Computed values

CdHg2ZnTe4 [P-4m2] ((110)-plane biaxial strain: -1%) was studied in GAM, where its lowest zone-center optical phonon frequency (negative if imaginary) equals 20.97 cm-1. Within r2SCAN meta-GGA, PtAl7 [C2/m] is found to have an electron-phonon resistivity at 300 K of 10.4 μΩ-cm.